DFT results

formula; space group; functional; electron effective mass m* [m₀]
tetragonal ordered YSc0.5In0.5N2; P4mm; DFT (PBEsol); 0.21